Calculated properties

According to HSE06, Cd2Be2SeTe3 (P3m1) has an average volume per atom of 27 A^3/atom.
According to HSE06, Ca₂SnGeO₆ (I4/m, #87) (keeping the Ca₂TiGeO₆ lattice) has a theoretical lowest direct bandgap of 4.736 eV and a median ħω of optical transitions of 12.15 eV.
At the rev-vdW-DF2 level, ZnGeSe (P3m1, #156) (keeping the HgGeSe lattice) shows a reflectivity at 589 nm of 54.89 %, a n(589 nm) of 4.673, an optical constant k at λ = 589 nm of 3.042, a n(193 nm) of 0.503 and an optical constant k at λ = 193 nm of 1.671.
At the HSE06+BSE level, SrHfO₃ (Cmcm, #63) (uniaxially strained by -2% along [100]) shows a RI at 589 nm (incl. excitons) of 1.809.
At the r2SCAN level, WTeO₆ (Cmmm, #65) (biaxially strained by -0.8% in the (100) plane) shows a length of lattice vector a of 7.332 angstrom, a b-axis length of 12.57 angstrom, a c of 7.507 angstrom, a crystal density of 5.865 g/cc, a mean nearest-neighbour (NN) spacing of 1.883 angstrom and a shortest center-to-vertex distance in the O coordination polyhedron of 1.874 angstrom.
At the WC level, orthorhombic tridymite (SiO2) (C2221) shows a theoretical band gap of 6.0 eV. Experimentally, SiO2 (amorphous, fused silica) has a band gap of 9.0 eV (298 K).
At the r2SCAN level, Mo2Ni (I4/mcm) (+1.6% biaxial strain in the (001) plane) shows an average volume per atom of 14 A^3/atom.
According to SevenNet-0 (machine-learned potential), Pt3Ni3Cd2 (Pmmm) has a shear modulus (VRH average) of 43.93 GPa, an E_Hill of 121.4 GPa, a polycrystalline Poisson's ratio ν (Hill average) of 0.382, an aggregate compressional wave velocity VP of 4.076 km/s, a polycrystalline transverse sound velocity of 1.783 km/s and an elastic-constant Debye temperature TD of 244.1 K.
At the r2SCAN level, Ca₃Ga₂O₆ (R-3c, #167) shows an average volume per atom of 14 A^3/atom.
According to r2SCAN, Mo₄Rh₈Co₃Ir (Cm, #8) has a magnetic moment per atom of 0.3 μB per atom.
According to r²SCAN+rVV10, In₂Hf₂O₇ (C2/m, #12) has a theoretical band gap of 3.1 eV.
At the PBEsol level, LaIrAg (Imma) shows a D(E) averaged from about 0.2 eV below to about 0.2 eV above EF of 0.519 states/eV per atom.